Simulation summary

compound, symmetry, functional, result
Co3PtAl4, P4/mmm, r²SCAN, shortest Co–Al bond length 2.44 angstrom; shortest Pt–Al bond length 2.64 angstrom
Cu3Te4, "C2/m, monoclinic", r2SCAN+rVV10, g(EF) 0.42 per eV per atom
TiMnCo, Imma, r²SCAN, "resistivity × MFP, worst axis 20.5 ×10⁻¹⁶ Ω m²; spin polarization P of the electric current 32 %"
Ni20Zn3P6, "Fm-3m, cubic", r²SCAN, reflectivity (450 nm) 47 %; reflectivity (550 nm) 52 %; reflectivity (633 nm) 56 %; reflectivity (650 nm) 58 %